Calculated properties

r2SCAN molecular dynamics run on silicon (100) (clean p(2×2) buckled-dimer starting surface, added fluorine coverage 13.5 nm⁻²), one impact of a neutral 5 eV H atom, incident along the normal, aimed at a point 0.1 Å from the highest Si atom, on a line that passes 1.30 Å from F 0.8 Å above the top and 1.50 Å from F 0.6 Å above the top, slab at 0 K, depths below the host's highest atom, negative above it (remark: one trajectory, not a mean) finished: distance from the projectile to its nearest atom (at 0.3 fs) = 2.86 Å, distance from the projectile to its nearest atom (at 2.3 fs) = 2.32 Å, distance from the projectile to its nearest atom (at 4.4 fs) = 1.84 Å, distance from the projectile to its nearest atom (at 6.8 fs) = 1.40 Å, distance from the projectile to its nearest atom (at 8.9 fs) = 1.11 Å, distance from the projectile to its nearest atom (at 10.5 fs) = 1.37 Å